[r²SCAN] BiO₃Sr (space group R3̄, No. 148): states at the Fermi level per eV per atom of its element (Sr 4d) = 0.014, states at the Fermi level per eV per atom of its element (Bi 6s) = 0.091, states at the Fermi level per eV per atom of its element (Bi 6p) = 0.005, states at the Fermi level per eV per atom of its element (O 2p) = 0.080
[r²SCAN] ordered Hf₁.₅Zr₂.₅N (space group Ibam, No. 72): states at the Fermi level per eV per atom of its element (Hf 5d) = 0.74, states at the Fermi level per eV per atom of its element (Zr 4d) = 0.98, states at the Fermi level per eV per atom of its element (N 2p) = 0.10
[r²SCAN] InLa₃Ru (space group P1̄, No. 2): states at the Fermi level per eV per atom of its element (La 5d) = 0.74, states at the Fermi level per eV per atom of its element (La 4f) = 0.085, states at the Fermi level per eV per atom of its element (Ru 4d) = 0.41, states at the Fermi level per eV per atom of its element (In 5s) = 0.030, states at the Fermi level per eV per atom of its element (In 5p) = 0.56
[r2SCAN+rVV10] zincblende mercury(II) telluride: states at the Fermi level per eV per atom of its element (Hg 5d) = 0.001, states at the Fermi level per eV per atom of its element (Te 5s) = 0.00, states at the Fermi level per eV per atom of its element (Te 5p) = 0.008
[r²SCAN] Sc2ZrGaC (space group P4/mmm): states at the Fermi level per eV per atom of its element (Sc 3d) = 0.48, states at the Fermi level per eV per atom of its element (Zr 4d) = 0.76, states at the Fermi level per eV per atom of its element (Ga 4s) = 0.001, states at the Fermi level per eV per atom of its element (Ga 4p) = 0.021, states at the Fermi level per eV per atom of its element (C 2p) = 0.055
[r2SCAN+rVV10] AsLa₄P₂S (space group Imma, No. 74): states at the Fermi level per eV per atom of its element (La 5d) = 0.37, states at the Fermi level per eV per atom of its element (La 4f) = 0.051, states at the Fermi level per eV per atom of its element (As 4s) = 0.001, states at the Fermi level per eV per atom of its element (As 4p) = 0.076, states at the Fermi level per eV per atom of its element (P 3p) = 0.058, states at the Fermi level per eV per atom of its element (S 3p) = 0.036
[r²SCAN] LaScRhSi2 (space group I-4m2): states at the Fermi level per eV per atom of its element (La 5d) = 0.52, states at the Fermi level per eV per atom of its element (La 4f) = 0.086, states at the Fermi level per eV per atom of its element (Sc 3d) = 0.69, states at the Fermi level per eV per atom of its element (Rh 4d) = 0.42, states at the Fermi level per eV per atom of its element (Si 3p) = 0.35
[r²SCAN] C₄Ce₈O₃ (space group C2/m, No. 12): states at the Fermi level per eV per atom of its element (Ce 5d) = 0.41, states at the Fermi level per eV per atom of its element (Ce 4f) = 1.31, states at the Fermi level per eV per atom of its element (C 2p) = 0.077, states at the Fermi level per eV per atom of its element (O 2p) = 0.020
[r²SCAN] CuS₃Ti (space group Pnma, No. 62): states at the Fermi level per eV per atom of its element (Cu 3d) = 0.62, states at the Fermi level per eV per atom of its element (Ti 3d) = 0.33, states at the Fermi level per eV per atom of its element (S 3p) = 0.56
[r²SCAN] YbMnIrGe2 (space group I-4m2): states at the Fermi level per eV per atom of its element (Yb 5d) = 0.36, states at the Fermi level per eV per atom of its element (Yb 4f) = 2.38, states at the Fermi level per eV per atom of its element (Mn 3d) = 0.47, states at the Fermi level per eV per atom of its element (Ir 5d) = 0.47, states at the Fermi level per eV per atom of its element (Ge 4s) = 0.022, states at the Fermi level per eV per atom of its element (Ge 4p) = 0.23
[r²SCAN] PdSbSn (space group F4̄3m, No. 216): states at the Fermi level per eV per atom of its element (Pd 4d) = 0.28, states at the Fermi level per eV per atom of its element (Sn 5s) = 0.21, states at the Fermi level per eV per atom of its element (Sn 5p) = 0.42, states at the Fermi level per eV per atom of its element (Sb 5s) = 0.13, states at the Fermi level per eV per atom of its element (Sb 5p) = 0.58
[r²SCAN] Cr4Mn5 (space group I4/mmm): states at the Fermi level per eV per atom of its element (Cr 3d) = 0.39, states at the Fermi level per eV per atom of its element (Mn 3d) = 0.59
[r²SCAN] Ca3Co2Ge7 (space group Cmmm): states at the Fermi level per eV per atom of its element (Ca 3d) = 0.26, states at the Fermi level per eV per atom of its element (Co 3d) = 1.01, states at the Fermi level per eV per atom of its element (Ge 4s) = 0.067, states at the Fermi level per eV per atom of its element (Ge 4p) = 0.34
[r²SCAN] Ca2Au (space group C2/m): states at the Fermi level per eV per atom of its element (Ca 3d) = 0.56, states at the Fermi level per eV per atom of its element (Au 5d) = 0.032
[r²SCAN] CoGaNiZn (space group F4̄3m, No. 216): states at the Fermi level per eV per atom of its element (Co 3d) = 0.39, states at the Fermi level per eV per atom of its element (Ni 3d) = 0.28, states at the Fermi level per eV per atom of its element (Zn 3d) = 0.014, states at the Fermi level per eV per atom of its element (Ga 4s) = 0.026, states at the Fermi level per eV per atom of its element (Ga 4p) = 0.21
[r²SCAN] Ag₅FS₂ (space group Cm, No. 8): states at the Fermi level per eV per atom of its element (Ag 4d) = 0.036, states at the Fermi level per eV per atom of its element (S 3p) = 0.18, states at the Fermi level per eV per atom of its element (F 2p) = 0.006
[r2SCAN+rVV10] Ag₄Cl₈I (space group C2/m, No. 12): states at the Fermi level per eV per atom of its element (Ag 4d) = 0.55, states at the Fermi level per eV per atom of its element (I 5p) = 0.015, states at the Fermi level per eV per atom of its element (Cl 3p) = 0.35
[r²SCAN] TiTa6W5 (space group Immm): states at the Fermi level per eV per atom of its element (Ti 3d) = 1.68, states at the Fermi level per eV per atom of its element (Ta 5d) = 0.59, states at the Fermi level per eV per atom of its element (W 5d) = 0.58
[r²SCAN] Au₄Ba₂Ga₃Sb (space group P4̄m2, No. 115): states at the Fermi level per eV per atom of its element (Ba 5d) = 0.69, states at the Fermi level per eV per atom of its element (Au 5d) = 0.12, states at the Fermi level per eV per atom of its element (Ga 4s) = 0.081, states at the Fermi level per eV per atom of its element (Ga 4p) = 0.82, states at the Fermi level per eV per atom of its element (Sb 5s) = 0.096, states at the Fermi level per eV per atom of its element (Sb 5p) = 0.33
[r²SCAN] Ga₂Ni₅Sn (space group I4/mmm, No. 139): states at the Fermi level per eV per atom of its element (Ni 3d) = 0.54, states at the Fermi level per eV per atom of its element (Ga 4s) = 0.022, states at the Fermi level per eV per atom of its element (Ga 4p) = 0.23, states at the Fermi level per eV per atom of its element (Sn 5s) = 0.066, states at the Fermi level per eV per atom of its element (Sn 5p) = 0.27
[r²SCAN] Ga₃GeLa (space group Cmcm, No. 63): states at the Fermi level per eV per atom of its element (La 5d) = 0.49, states at the Fermi level per eV per atom of its element (La 4f) = 0.13, states at the Fermi level per eV per atom of its element (Ga 4s) = 0.058, states at the Fermi level per eV per atom of its element (Ga 4p) = 0.21, states at the Fermi level per eV per atom of its element (Ge 4s) = 0.079, states at the Fermi level per eV per atom of its element (Ge 4p) = 0.18
[r²SCAN] Y3Pt2Al9 (space group Immm): states at the Fermi level per eV per atom of its element (Y 4d) = 0.65, states at the Fermi level per eV per atom of its element (Pt 5d) = 0.18, states at the Fermi level per eV per atom of its element (Al 3p) = 0.19
[r²SCAN] AsO₁₂Y₆ (space group R3̄, No. 148): states at the Fermi level per eV per atom of its element (Y 4d) = 0.043, states at the Fermi level per eV per atom of its element (As 4s) = 0.001, states at the Fermi level per eV per atom of its element (As 4p) = 0.002, states at the Fermi level per eV per atom of its element (O 2p) = 0.68
[r2SCAN+rVV10] Ni3CoSe8 (space group C2/m): states at the Fermi level per eV per atom of its element (Ni 3d) = 0.27, states at the Fermi level per eV per atom of its element (Co 3d) = 0.27, states at the Fermi level per eV per atom of its element (Se 4p) = 0.26
[r²SCAN] Al₂Au₅Sn₂ (space group P1̄, No. 2): states at the Fermi level per eV per atom of its element (Au 5d) = 0.086, states at the Fermi level per eV per atom of its element (Al 3p) = 0.34, states at the Fermi level per eV per atom of its element (Sn 5s) = 0.080, states at the Fermi level per eV per atom of its element (Sn 5p) = 0.53
[r²SCAN] BRh₆Sn₄ (space group P6₃/mmc, No. 194): states at the Fermi level per eV per atom of its element (Rh 4d) = 0.22, states at the Fermi level per eV per atom of its element (Sn 5s) = 0.023, states at the Fermi level per eV per atom of its element (Sn 5p) = 0.18, states at the Fermi level per eV per atom of its element (B 2p) = 0.11
[r²SCAN] AsAuSb (space group P2₁3, No. 198): states at the Fermi level per eV per atom of its element (Au 5d) = 0.22, states at the Fermi level per eV per atom of its element (Sb 5s) = 0.081, states at the Fermi level per eV per atom of its element (Sb 5p) = 0.45, states at the Fermi level per eV per atom of its element (As 4s) = 0.059, states at the Fermi level per eV per atom of its element (As 4p) = 0.53
[r2SCAN+U] Ce₇O₁₂ (space group R3̄, No. 148): states at the Fermi level per eV per atom of its element (Ce 5d) = 0.034, states at the Fermi level per eV per atom of its element (Ce 4f) = 3.61, states at the Fermi level per eV per atom of its element (O 2p) = 0.027
[r²SCAN] C₂Hf₄InMg (space group P6̄m2, No. 187): states at the Fermi level per eV per atom of its element (Hf 5d) = 0.56, states at the Fermi level per eV per atom of its element (In 5s) = 0.030, states at the Fermi level per eV per atom of its element (In 5p) = 0.15, states at the Fermi level per eV per atom of its element (C 2p) = 0.067
[r²SCAN] Ag₅Y (space group C2/m, No. 12): states at the Fermi level per eV per atom of its element (Y 4d) = 1.03, states at the Fermi level per eV per atom of its element (Ag 4d) = 0.051
[r²SCAN] AlMnNiPd (space group F4̄3m, No. 216): states at the Fermi level per eV per atom of its element (Mn 3d) = 0.28, states at the Fermi level per eV per atom of its element (Ni 3d) = 0.81, states at the Fermi level per eV per atom of its element (Pd 4d) = 0.30, states at the Fermi level per eV per atom of its element (Al 3p) = 0.44
[r²SCAN] NiP₈W (space group P3̄1c, No. 163): states at the Fermi level per eV per atom of its element (W 5d) = 0.35, states at the Fermi level per eV per atom of its element (Ni 3d) = 0.19, states at the Fermi level per eV per atom of its element (P 3p) = 0.11